Calculations on N1 Sc1 (#225) (pure shear stress on the (111) plane in the [11-2] direction) with DFT (r2SCAN) (remark: past the first instability in r2SCAN) yield a deformation energy (31.5% strain in shear) of 513.3 meV/atom, a deformation energy (35% strain in shear) of 613.0 meV/atom, a deformation energy (38.5% strain in shear) of 715.1 meV/atom, a deformation energy (42% strain in shear) of 819.7 meV/atom, a deformation energy (45.5% strain in shear) of 924.3 meV/atom and a deformation energy (49% strain in shear) of 1028.8 meV/atom. Calculations on a periodically ordered alloy containing 1 Fe_Ti per 8 Ti lattice sites in N1 Ti1 (#225) (neutral Ti7FeN8 cell of symmetry Fm-3m, in tension along [100], other stresses relaxed) with DFT (r2SCAN) yield a deformation energy ΔE at 1% strain in tension of 1.5 meV/atom, a deformation energy ΔE at 2.5% strain in tension of 8.5 meV/atom, a deformation energy ΔE at 5% strain in tension of 30.8 meV/atom, a deformation energy ΔE at 7.5% strain in tension of 63.0 meV/atom, a deformation energy ΔE at 10% strain in tension of 102.2 meV/atom and a deformation energy ΔE at 12.5% strain in tension of 145.6 meV/atom. Calculations on a periodically ordered alloy containing 1 Zr_Ru per 16 Ru lattice sites in Ru (#194) (electrically neutral P-6m2 cell of Ru15Zr, tensile test along [0001], fully relaxed apart from the imposed strain) with DFT (r2SCAN) (remark: run without spin, though a magnetic state lies lower at the highest stress) yield a deformation energy ΔE at 11.2% strain in tension of 199.9 meV/atom, a deformation energy ΔE at 12.5% strain in tension of 234.4 meV/atom and a deformation energy ΔE at 15% strain in tension of 300.7 meV/atom. Calculations on O2 Si1 (#92) (low-cristobalite structure, sheared along [100] on the (010) plane, other five stress components relaxed) with DFT (r2SCAN) yield a deformation energy (21% strain in shear) of 53.2 meV/atom, a deformation energy (24.5% strain in shear) of 72.0 meV/atom, a deformation energy (28% strain in shear) of 93.5 meV/atom, a deformation energy (31.5% strain in shear) of 117.8 meV/atom, a deformation energy (35% strain in shear) of 144.9 meV/atom and a deformation energy (38.5% strain in shear) of 175.6 meV/atom. Calculations on a periodically ordered alloy containing 1 B_Al per 4 Al lattice sites in Al1 N1 (#186) (wz-Al3BN4, charge-neutral, SG Cm, B in fully occupied (0001) layers, shear loading on (10-10) along [-12-10], remaining stresses relaxed) with DFT (r2SCAN) (remark: the cell distorts with no load, and only one orientation of that was followed; B has broken a bond, so the cell is no longer wurtzite) yield a deformation energy (1.4% strain in shear) of 0.6 meV/atom, a deformation energy (3.5% strain in shear) of 3.5 meV/atom, a deformation energy (7% strain in shear) of 13.7 meV/atom, a deformation energy (10.5% strain in shear) of 29.8 meV/atom, a deformation energy (14% strain in shear) of 50.9 meV/atom and a deformation energy (17.5% strain in shear) of 75.3 meV/atom. With DFT (r2SCAN), we obtain for TaAl3 (I4/mmm) (D022 structure, in biaxial tension in (100), equal strains in the plane, free along its normal) a stored elastic energy when biaxially strained by 0.8% of 1.8 meV/atom, a stored elastic energy when biaxially strained by 2% of 11.0 meV/atom, a stored elastic energy when biaxially strained by 4% of 41.5 meV/atom, a stored elastic energy when biaxially strained by 6% of 87.9 meV/atom and a stored elastic energy when biaxially strained by 8% of 145.9 meV/atom. Calculations on Cd1 Te1 (#216) (isotropic in-plane tensile strain, (111) orientation, out-of-plane lattice spacing optimized) with DFT (r2SCAN) yield a stored elastic energy when biaxially strained by 0.8% of 1.0 meV/atom, a stored elastic energy when biaxially strained by 2% of 6.2 meV/atom, a stored elastic energy when biaxially strained by 4% of 23.9 meV/atom, a stored elastic energy when biaxially strained by 6% of 52.0 meV/atom, a stored elastic energy when biaxially strained by 8% of 89.1 meV/atom and a stored elastic energy when biaxially strained by 10% of 133.5 meV/atom. With DFT (r2SCAN), we obtain for a periodically ordered alloy containing 1 Si_Ge per 16 Ge lattice sites in Ge (#227) (neutral Ge15Si supercell, space group F-43m, (111)[11-2] shear, all other stress components relaxed) a deformation energy (1.4% strain in shear) of 0.6 meV/atom, a deformation energy (3.5% strain in shear) of 4.0 meV/atom, a deformation energy (7% strain in shear) of 15.6 meV/atom, a deformation energy (10.5% strain in shear) of 33.7 meV/atom, a deformation energy (14% strain in shear) of 57.0 meV/atom and a deformation energy (17.5% strain in shear) of 84.2 meV/atom. With DFT (r2SCAN), we obtain for Cl1 Na1 (#225) (pure shear stress on the (111) plane in the [11-2] direction) (remark: past the first instability in r2SCAN) a deformation energy (49% strain in shear) of 236.2 meV/atom. With DFT (r2SCAN), we obtain for Ga1 N1 (#216) (pure shear stress on the (111) plane in the [1-10] direction) a deformation energy (21% strain in shear) of 116.6 meV/atom, a deformation energy (24.5% strain in shear) of 154.5 meV/atom, a deformation energy (28% strain in shear) of 196.1 meV/atom, a deformation energy (31.5% strain in shear) of 240.7 meV/atom, a deformation energy (35% strain in shear) of 287.5 meV/atom and a deformation energy (36.5% strain in shear) of 308.0 meV/atom. With DFT (r2SCAN), we obtain for Rh (#225) (compressive loading in the [110] direction, uniaxial stress state) a strain energy at 0.8% compressive strain of 1.2 meV/atom, a strain energy at 2% compressive strain of 8.0 meV/atom, a strain energy at 4% compressive strain of 34.4 meV/atom, a strain energy at 6% compressive strain of 83.3 meV/atom, a strain energy at 8% compressive strain of 158.4 meV/atom and a strain energy at 10% compressive strain of 264.3 meV/atom.